Computed values

4H-silicon carbide in P6_3mc, #186, Mg(Si)–Si(C), 4H polytype, charge +3, spin 1/2, on the quasi-cubic site of C and the quasi-cubic site of Si, about Cs symmetry, nucleus: Mg with 3 C at 2.15 to 2.52 Å and 3 Si at 2.37 to 2.39 Å, part of the defect, 2.37 Å from the atom with the most spin
functional: PBEsol on HSE06 geometries
remark: the isotropic part lacks core polarization
²⁵Mg Fermi contact term a_iso: -3.12 MHz
b(²⁵Mg) = (A∥ − a)/2: -3.86 MHz

gallium nitride, Ca(Ga)–Mg(Ga), charge -1, spin 1/2, about Cs symmetry, nucleus: Mg with 4 N at 2.01 to 2.09 Å, part of the defect, 2.09 Å from the atom with the most spin
functional: DD-PBE0 on HSE06 geometries
remark: the isotropic part lacks core polarization
²⁵Mg Fermi contact term a_iso: 3.50 MHz
b(²⁵Mg) = (A∥ − a)/2: -0.35 MHz

sapphire (alumina), Ga(Al)–Mg(Al), charge +2, spin 3/2, about C1 symmetry, nucleus: Mg with 6 O at 1.89 to 2.22 Å, part of the defect, 3.25 Å from the atom with the most spin
functional: r2SCAN on HSE06 geometries
remark: the isotropic part lacks core polarization
²⁵Mg Fermi contact term a_iso: -0.06 MHz
b(²⁵Mg) = (A∥ − a)/2: -0.07 MHz

magnesium oxide, Mn(Mg) defect, charge +1, spin 2, about D4h symmetry, nucleus: Mg with 6 O at 2.07 to 2.12 Å, 2.99 Å from the atom with the most spin, mean of 4 alike
functional: DD-PBE0 on HSE06 geometries
remark: the isotropic part lacks core polarization
²⁵Mg Fermi contact term a_iso: -0.28 MHz
b(²⁵Mg) = (A∥ − a)/2: -0.18 MHz

monoclinic hafnium oxide, Mg(Hf)–Sc(Hf), charge 0, spin 1/2, about C1 symmetry, nucleus: Mg with 7 O at 2.00 to 2.44 Å, part of the defect, 2.44 Å from the atom with the most spin
functional: DD-PBE0 on HSE06 geometries
remark: the isotropic part lacks core polarization
²⁵Mg Fermi contact term a_iso: 0.88 MHz
b(²⁵Mg) = (A∥ − a)/2: -0.25 MHz